DFT results

* a free-standing (112) film of 8 cation layers cut from tetragonal (P42/nmc) Hf0.5Zr0.5O2, indexed on a 3.6 × 3.6 × 5.2 Å cell, Hf and Zr in alternate planes, with 5 H2O taken up on each face per 37 Å² cell: r2SCAN+rVV10 (remark: not checked against measurements; the film left that phase as it relaxed, and what it became depends on the search) mean cation–anion bond length in cation layer 1 (numbered from the surface, average of the two faces) 2.133 angstrom, mean cation–anion bond length in cation layer 2 (numbered from the surface, average of the two faces) 2.128 angstrom, mean cation–anion bond length in cation layer 3 (numbered from the surface, average of the two faces) 2.137 angstrom, mean cation–anion bond length in cation layer 4 (numbered from the surface, average of the two faces) 2.135 angstrom
* wurtzite Ga0.75Sc0.25N with B on 2.08% of the cation sites, stress-free, one quasi-random Ga35Sc12BN48 cell, single domain: DFT (r2SCAN) (remark: the same calculation in r2SCAN+rVV10 missed its lab check) d33 8.3 pm/V, d31 -3.3 pm/V, d15 -2.7 pm/V, effective d33,f of a film clamped by its substrate, along c 5.33 pm/V
* gaseous WOCl4(NCMe), name: (acetonitrile)tetrachlorooxotungsten: ωB97M-V//ωB97X-D3(BJ) weight of W-centered 5d orbitals in the fragmented anion's excess-electron orbital 68 %, weight of Cl-centered 3p orbitals in the fragmented anion's excess-electron orbital 28 %, excess-electron orbital RMS radius, dissociated anion 1.7 angstrom
* gaseous BMe2(AsH3), name: (arsine)dimethylboron: ωB97M-V//ωB97X-D3(BJ) proportion of As 4p character in the extra electron's orbital at the rearranged anion geometry 73 %, proportion of B 2p character in the extra electron's orbital at the rearranged anion geometry 10 %, proportion of C 2p character in the extra electron's orbital at the rearranged anion geometry 6 %, proportion of H 1s character in the extra electron's orbital at the rearranged anion geometry 6 %, rms radius of the added electron's orbital after rearrangement of the anion 1.9 angstrom